Calculated properties

With a mean-field microkinetic model on r2SCAN+rVV10//rev-vdW-DF2 (worse than guessing on published processes), we obtain for thermal atomic layer deposition of Ni on Ni(111) using Ni(CH2CHCH2)2 and 1,3-cyclohexadiene (doses: 10 Pa for 2 s then 100 Pa for 10 s, with 5 s purges, chd: 1,3-cyclohexadiene) (remark: this model missed its lab check; the model has no sink for the precursor's carbon, so any that stays limits growth; self-limited growth, with solid C favoured) a net growth per cycle (GPC) of Ni at 200 °C of 0.21 atoms/nm².